{"formula": "MgPb3S4", "sg": "R-3m", "xc": "HSE06", "computed lowest direct band-gap energy E_dir [eV]": 1.202}
{"formula": "C4Br2F6Te", "sg": "C2/c", "case": "under 4.5 GPa pressure", "xc": "CAM-B3LYP+SOC", "computed lowest direct band-gap energy E_dir [eV]": 6.043}
{"formula": "Mg4Hg4S7Se", "sg": "P3m1", "xc": "HSE06", "computed lowest direct band-gap energy E_dir [eV]": 1.471, "directionally averaged hole effective mass (harmonic mean) [m_e]": 0.450}
{"formula": "C6H12N2PdS4", "sg": "P-1", "xc": "HSE06+D3", "computed lowest direct band-gap energy E_dir [eV]": 3.580}
{"formula": "MgZn5Se2Te4", "sg": "P3m1", "xc": "evGW0@r2SCAN", "computed lowest direct band-gap energy E_dir [eV]": 2.145}
{"formula": "Ba3In2O6", "sg": "I4/mmm", "case": "-0.75% axial strain in the [100] direction", "xc": "PBEsol", "computed lowest direct band-gap energy E_dir [eV]": 1.479}
{"formula": "GeH3BCl5NSi", "sg": "P21/m", "case": "under 1 GPa pressure", "xc": "HSE12", "computed lowest direct band-gap energy E_dir [eV]": 6.907}
{"formula": "PbCd6S7", "sg": "R3m", "xc": "GAM", "computed lowest direct band-gap energy E_dir [eV]": 1.551}
{"formula": "C2As2F12N2Te4", "sg": "P21/c", "case": "under 2 GPa pressure", "xc": "LDA", "computed lowest direct band-gap energy E_dir [eV]": 1.433}
{"formula": "K2Cu2TiSe4", "sg": "C222", "xc": "B3PW91", "computed lowest direct band-gap energy E_dir [eV]": 2.832, "median optical transition energy [eV]": 6.476}
{"formula": "PbSiO4", "sg": "F-43m", "xc": "LDA", "computed lowest direct band-gap energy E_dir [eV]": 1.205}
{"formula": "C14H8S2", "sg": "P21/c", "case": "under 8 GPa pressure", "xc": "GW (G0W0 from PBEsol)", "computed lowest direct band-gap energy E_dir [eV]": 2.967}